First-principles data

## amorphous oxide of In and Ga in the atomic ratio 1:5, O atom (neighbours Ga at 1.78 Å (which has 4 O), Ga at 1.86 Å (5 O); 2.41 Å from the defect) at an O vacancy (charge +2; the missing O was bonded to 3 Ga; nearest metals Ga at 1.9 Å, Ga at 2.2 Å, Ga at 2.8 Å, Ga at 3.0 Å and Ga at 3.3 Å)
LAK with a full core hole on r2SCAN geometries results
remark: such values missed their lab check; a learned potential made the glass; includes a lasting rearrangement of the glass
defect-induced shift of the same atom's O K-edge onset: -1.20 eV
centre-of-gravity shift of the O K-edge absorption spectrum with respect to the same atom in the defect-free cell: -0.44 eV

## gaseous Sb(tBu)Cl2, name: (tert-butyl)dichloroantimony
B2GP-PLYP-D3(BJ)//ωB97X-D3(BJ) results
remark: not checked against measurements
vertical ionization energy: 8.97 eV
adiabatic ionisation energy: 8.43 eV
electron affinity E(optimized neutral) − E(optimized anion): 1.42 eV
vertical detachment energy (VDE) of the anion: 2.93 eV

## HfSiO4 (I41/amd), Pt migration by the interstitial mechanism, path: the lowest for long-range travel along one line, charge 0
DFT-PBEsol results
remark: not checked against measurements
lowest principal value of the elastic dipole difference, saddle point minus orientation-averaged ground state (positive = expansive): -0.5 eV
intermediate principal component of the activation elastic dipole, saddle point minus orientation-averaged ground state (positive if it expands the crystal): 0.2 eV
largest eigenvalue of ΔPij = Pij(saddle) − ⟨Pij(ground state)⟩ averaged over orientations (positive for lattice expansion): 5.4 eV

## reaction RhCl(CO)2* → Rh(CO)2* + Cl* on Si-terminated MnP-type RhSi(011) (axes b < a < c) precovered with 7.6 CH3 per nm², 1.58 nm² cell
harmonic transition-state theory on rev-vdW-DF2 results
remark: this method missed its lab check on clean surfaces' barriers; the barrier may be too high, as the path starts above the reactants' lowest state; the layer rearranges into a higher form than its reference, and a lower one may exist; the search may have missed a lower arrangement of the layer; may be too fast, as any rise to the separated fragments isn't counted
log10 of the reactive sticking coefficient at 300 °C, neglecting site blocking by the layer: 0.0

## CH4 adsorbed on the Rh (100) facet
rev-vdW-DF2 results
remark: this method missed its lab check on binding energies
ΔG_ads (harmonic approximation, 200 °C, 10 Pa): 0.63 eV
ΔG_ads (harmonic approximation, 300 °C, 10 Pa): 0.78 eV
ΔG_ads (harmonic approximation, 400 °C, 10 Pa): 0.93 eV

## amorphous SiO2 surface at a coverage of 4.1 Si-CH3 groups per nm², adsorbed atomic F, coverage 0.69 per nm²
r2SCAN on r2SCAN+rVV10 geometries results
remark: one small patch, and a learned potential made the glass; at best metastable, as a reacted form is lower
change in the vacuum energy level from the adsorbate-free to the adsorbate-covered surface: 0.07 eV

## a Ga vacancy near the interface of Al2SiO5 on GaN(0001), 1.5 Å into the GaN from interface 2, the N face, (000-1), of GaN against Al2SiO5, at a site bonded to 4 N
DFT-HSE06 results
remark: one site in one model; not converged with the cell's size; this method missed its lab check
thermodynamic charge transition level ε(-2/-3) referenced to the GaN valence band maximum: 2.98 eV
energy from the -2/-3 defect transition level up to the GaN CBM: 0.23 eV
ε(-2/-3) − E_VBM, a-Al2SiO5: 3.93 eV
CTL (-2/-3) depth below the a-Al2SiO5 CBM: 1.79 eV

## gaseous Y(NH2)(OEt)2⁻, doublet, anion of: amidodiethoxoyttrium
ωB97X-D3(BJ) results
Y-N internuclear distance: 2.198 Å
distance between the central Y atom and a coordinating O atom: 2.067 Å
angle between the Y–N and Y–O bonds: 108 deg
bond angle ∠(O–Y–O): 113 deg

## bare Pd(111), reaction H2 → H* + H* (dissociative adsorption), 1.05 nm² cell
rev-vdW-DF2//r2SCAN+rVV10 results
remark: not checked against measurements; its electronic state is in doubt
reactant adsorption energy (negative if bound): -0.24 eV
energy of the product relative to the separated reactants: -1.06 eV
reaction energy for the lowest-energy site found, from separated reactants to product: -1.12 eV

## argutite (germanium oxide), Cu on the Ge site, charge 0, spin 3/2, about Cs symmetry, nucleus: Ge with 6 O at 1.82 to 1.97 Å, 2.95 Å from the atom with the most spin
DFT-HSE06 results
remark: the isotropic part lacks core polarization
isotropic ⁷³Ge hyperfine constant: 4.26 MHz
⁷³Ge axial hyperfine parameter b (defined by A∥ = a + 2b): -0.11 MHz

## adsorbate-free Ru(0001), band of the Ti-Cl stretch of Cl bonded to Ti (mixed with the symmetric Ru-Ti stretch of Ti bonded to Cl and three Ru; one mode per cell) at the reacting site after the step TiCl2* → TiCl* + Cl* (earlier: TiCl4 dissociates at its bond to Cl, then the fragment gives Cl to the face), 1.0 nm² cell
r2SCAN+rVV10 results
remark: not checked against measurements; the product may have lower forms
absolute IR intensity A per cell (E-field perpendicular to the surface): 64 km/mol

## reaction of Nb(OH)2Cl3 with H2O to form Nb(OH)3Cl2 and HCl in the gas phase
PW6B95-D3(BJ)//ωB97X-D3(BJ) results
remark: the same calculation in ωB97M-V missed its lab check on transition metals' reaction enthalpies
ΔHr(T = 298 K): 7.3 kJ/mol

## SiO2/Si0.5Ge0.5(001) interface with the Si0.5Ge0.5 strained to Si, Si dangling bond (backed by two Si and one Ge, a centre of the Pb family) near the interface, 0.9 Å into the Si0.5Ge0.5 from interface 1, total charge 0, reaction: Si-Cl + H2O → Si-OH + HCl
DFT-HSE06 results
remark: one path at one site in one model; not checked against measurements
barrier for the forward reaction: 0.65 eV
energy of the transition state relative to the final state: 0.19 eV
reaction energy: 0.45 eV

## the reaction SiClF3* → SiClF2* + F* on Si-terminated ZrSi2(021) (axes c < a < b)
optB88-vdW//rev-vdW-DF2 results
remark: not checked against measurements
reaction energy with each species adsorbed separately: -0.84 eV

## the reaction RuCl2(CO)3(g) + 5/3 Al(CH3)3(g) → RuAl(s) + 2/3 AlCl3(g) + 5/2 C2H6(g) + 3 CO(g)
r2SCAN+rVV10//rev-vdW-DF2 results
remark: this method missed its lab check, putting depositions too far uphill
ZPE-uncorrected reaction energy (electronic energies only): -2.68 eV
ΔrG at 200 °C, pi = 1 bar for every gas: -4.33 eV
ΔrG at 300 °C, pi = 1 bar for every gas: -4.68 eV
ΔrG at 400 °C, pi = 1 bar for every gas: -5.01 eV

## gaseous RuOCl2, name: dichlorooxoruthenium
binary-encounter-Bethe (BEB) theory on Hartree-Fock orbitals with an ωB97M-V threshold results
remark: not checked against measurements; a ground state's spin is unsure
total electron impact ionisation cross-section at 12 eV: 0.228 Å²

## clean AlN(10-10), ordered monolayer of the phosphonic acid C7H9O3P (R-PO(OH)2 → RPO3H* + H*, R = benzyl, H* on a surface anion), 4.32 molecules per nm², 2 per cell
optB88-vdW on rev-vdW-DF2 geometries results
remark: this kind of calculation missed its lab check; such changes were mostly too negative; protons moved, so the layer isn't quite the equation's product; the molecules pull a cation off the surface, and may etch it
coating-induced work function change Δφ from the vacuum level shift under flat-band conditions: 0.20 eV

## (-111)-oriented monoclinic HfO2 after surface hydroxylation (2.3 × 10¹⁴ terminal and 2.3 × 10¹⁴ bridging OH groups/cm²), surface Hf atom (bonded to 6 O, and to Se of the adsorbate; 1.8 Å below the adsorbate-free surface's top heavy atom) beside intact adsorbed H2Se, coverage 0.76 per nm²
r2SCAN ΔSCF on r2SCAN+rVV10 geometries results
remark: its lab check passed, but had no case like this; its calibration, in a metal, may not carry over; at best metastable, as a reacted form is lower; less sure for a transition metal in a compound
EB(Hf 4f7/2) (adsorbate-free surface E_vac = 0, calibrated to one experimental line): 21.46 eV

## MgZnO2 (Pmc2₁) with 12.5% Si substitution for Mg (2.6×10²¹ cm⁻³), ordered alloy, periodic array of neutral dopants, at the undoped r2SCAN lattice
DFT-r2SCAN results
remark: the same calculation in HSE06 missed its lab check
SOC-induced change in the optical effective mass (undoped host, rigid-band approximation, same electron concentration): 0.0 %

## tetragonal (P42/nmc) HfO2 with Al on 12.5% of the cation sites and Mo on 6.25% of the cation sites, stress-free, one quasi-random Hf26Al4Mo2O64 cell
HSE06 on r2SCAN+rVV10 geometries results
remark: the same calculation in r2SCAN+rVV10 missed its lab check; the tetragonal cell is distorted, and is tetragonal only on average
total energy difference with respect to the polar Pca2_1 polymorph: -41.5 meV per formula unit

## h-boron nitride (P6_3/mmc), antisite N on the B sublattice neighboring Al on the B site, at the measured lattice, charge -1, spin 1/2, about C1 symmetry, nucleus: N with 2 B at 1.41 to 1.42 Å and 1 Al at 1.80 Å, 3.6 Å from the atom with the most spin
PBEsol on HSE06 geometries results
remark: this charge is never the stable one; a lower, rearranged state exists
isotropic part of the nitrogen-14 hyperfine tensor: 3.55 MHz
¹⁴N anisotropic hyperfine constant b (A∥ = a + 2b): 0.50 MHz
¹⁴N nuclear quadrupole coupling constant: -1.70 MHz
N↑ − N↓ in the atom's Voronoi cell: 0.009 electrons

## 1T-hafnium disulphide (P-3m1), Cu on the Hf site
r2SCAN+rVV10 results
remark: the spin is unsure
no. of unpaired e⁻ (charge +1): 0.0
no. of unpaired e⁻ (charge 0): 1
m_loc(Cu), q = 0, PAW-sphere projection: 0.23 μ_B

## 4H-SiC(000-1) with one H per top C atom, after an uptake of 1.0 HF nm⁻², 0.98 nm² cell
r2SCAN+rVV10 results
remark: a rebuilt layer, which a real surface needn't reach; from a provisional projection; on the hexagonally stacked one of this polytype's two terraces
average ICOHP of the F-Si bonds for added F coordinated to 1 Si: -8.29 eV
ICOBI-derived mean bond order of F–Si bonds formed by added F having 1 Si in the first coordination shell: 0.62

## aqueous-phase Si–C scission by F⁻ in the SiF3-C(SiH3)3 cluster model of SiC or SiCO, 3 further explicit waters, etchant at 1 mol/L, associative path
LC-ωPBE-D3(BJ)/SMD//B3LYP-D4 results
remark: this method missed its lab check; rough, as its top isn't a saddle
ΔG‡(25 °C, largest rise from reactants or any earlier minimum): 104.5 kJ/mol
base-10 logarithm of the per-bond Eyring rate in s⁻¹ at 25 °C and an etchant concentration of 1 mol L⁻¹: -5.5

## wolfram (Im-3m), indium atoms randomly occupying tungsten lattice sites, 3.0 per 100 lattice sites, atoms at rest, averaged over directions
r2SCAN + Kubo-Greenwood on PBEsol geometries results
remark: spin-orbit coupling, which is left out, would probably raise it
residual resistivity ρ0: 30.9 micro-ohm cm
residual resistivity per unit defect concentration: 10 μΩ cm per % of sites

## monoclinic zirconium oxide, Ga on the Zr site neighboring C on the O site, in its lowest form at each charge
DD-r2SCAN results
remark: not checked against measurements
lowest eigenvalue of the elastic dipole tensor in charge state +1, with the Fermi level at the VBM (positive for lattice expansion): -7.5 eV
elastic dipole tensor, middle principal component, q = +1, EF at VBM, positive if the defect expands the lattice: -1.6 eV
P1 in the +1 charge state for EF = Ev (elastic dipole principal values ordered P1 ≥ P2 ≥ P3, positive for dilatation of the crystal): 10.0 eV

## HfZrO4 (Pc), C on O's site next to C on O's site, polar orthorhombic phase, Hf and Zr in alternate (001) planes, charge +1, spin 1/2, on the O site with 2 Hf and 2 Zr at a mean 2.19 Å and the O site with 2 Hf and 2 Zr at a mean 2.19 Å, about C1 symmetry, nucleus: Zr with 5 O at 2.04 to 2.25 Å and 2 C at 2.24 to 2.27 Å, 2.24 Å from the atom with the most spin
DD-PBE0 on HSE06 geometries results
remark: hardly checked against measurements for such a metal; this charge is never the stable one; much of the isotropic part may be the PAW potential's error; the isotropic part is numerically unsure by about 3 MHz; the orbital term is left out, and may be large; the isotropic part lacks core polarization
isotropic ⁹¹Zr HFCC: 25.8 MHz

## β-Si3N4(0001) with a mixed termination of 6.0 NH and 6.0 Cl per nm², etch step (*N)2(*NH)SiCl + HCl(g) → (*N)(*NH)SiCl2 + *NH (HCl breaking the Si-N back bond (to *N)), 1.50 nm² cell
rev-vdW-DF2//r2SCAN+rVV10 results
remark: not checked against measurements; the product is barely a minimum
E(product) − E(separated reactants): 2.41 eV

## CH2NH2* dissociation into CH2* and NH2* on the Si/Ti-terminated Ti5Si3(0001) surface
r2SCAN+rVV10//rev-vdW-DF2 results
remark: the same calculation in rev-vdW-DF2 missed its lab check; run without spin, with rev-vdW-DF2's change with spin added; the program warned about an electronic state
reaction barrier measured from the adsorbed reactant: 0.75 eV

## the aqueous oxidation of the Si-Si bond of Si(AsH2)(SiH3)(OH)-SiH3 (a cluster model of silicon with arsenic) by H2O2, 3 further explicit waters, etchant at 1 mol/L, multistep oxidation
LC-ωPBE-D3(BJ)/SMD//B3LYP-D4 results
remark: this method missed its lab check; in ωB97M-V/SMD it lies below a neighboring minimum, so is no barrier from that side
ΔG of TS2 vs. separated reactants (H transfer, 25 °C): 82.3 kJ/mol

## In-Ga-Zn oxide (amorphous, 2:1:1 metal atomic ratio), In atom (with a share of the trapped electrons; neighbours O at 2.13, 2.15 and 2.16 Å; nearest metal Ga at 2.64 Å; 1.73 Å from the defect) at an O vacancy with one H 2.3 Å away (charge -1; as H on metal; the missing O was bonded to 1 In and 2 Ga; the metals nearest to the vacant site are Ga at 1.7 Å, In at 1.7 Å, Ga at 2.2 Å, Zn at 3.2 Å and In at 3.2 Å)
HSE06 ΔSCF on r2SCAN geometries results
remark: not checked against measurements; a learned potential made the glass; it may ionize in a larger cell; metals trap two of the electrons, and in HSE06 such forms are almost never as stable as charge +1; without the cell's charged background, about 0.2 eV higher per unit of positive charge
In 3d core-level binding energy shift relative to the In average in the defect-free film: -0.50 eV

## the aqueous cleavage of the Si-O bond of Si(OH)F2-OH by HF2⁻, 3 further explicit waters, etchant at 1 mol/L, associative path
ωB97M-V/SMD//B3LYP-D4 results
remark: this method missed its lab check
ΔG‡(25 °C, largest rise from reactants or any earlier minimum): 27.3 kJ/mol
base-10 logarithm of the per-bond Eyring rate in s⁻¹ at 25 °C and an etchant concentration of 1 mol L⁻¹: 8.0
dilute-limit log k at 25 °C (k = second-order Eyring rate constant per bond in M⁻¹ s⁻¹): 9.2